r²SCAN+rVV10 on r²SCAN geometries gives brittle cleavage along a (100) sheet of Y solutes occupying Mo lattice sites in Mo [Im-3m] (Y coverage 2.52 atoms nm⁻² or 1 per 4 primitive 1×1 cells, no net cell charge, cleavage through a 1.58 Å interlayer gap) (remark: not checked against measurements; r2SCAN probably overstates the clean faces' magnetism) a W_sep(with Y) − W_sep(pure) per Y atom for rigid cleavage of -2.78 eV, a critical stress σ_c for rigid cleavage, estimated at the r²SCAN peak-stress opening of 37.5 GPa and a relative change in peak traction compared with the pure crystal, estimated at the r2SCAN peak opening of -16.0 %.